DFT results

Calculations on Ra2PbTeO6 [Fm-3m] with r2SCAN yield an energy offset between the first and second valence bands of 0.97 eV.
Calculations on Rb2KRhCl6 [P-3m1] with r2SCAN+rVV10 yield an energy offset between the first and second valence bands of 0.00 eV.
Calculations on CdZnS2 [R3m] with r2SCAN yield an energy offset between the first and second valence bands of 0.00 eV.
Calculations on MoTeS [R3m] with r2SCAN+rVV10 yield an energy offset between the first and second valence bands of 1.42 eV.